Crystal	Symmetry	Method	Bulk modulus [GPa]
ullmannite-type IrSSb	-	r²SCAN	152
NiPtRu2	Cmmm	HSE	301